PET-OMAD-S (machine-learned potential) predicts that Li₂Cd₅ (P4/mbm) has a VRH shear modulus G of 12.01 GPa, a modulus of elasticity (Hill average) of 32.97 GPa, a single-crystal elastic constant C11 of 75.32 GPa, a single-crystal elastic constant C12 of 30.94 GPa, a single-crystal elastic constant C13 of 24.27 GPa and a single-crystal elastic constant C33 of 78.92 GPa.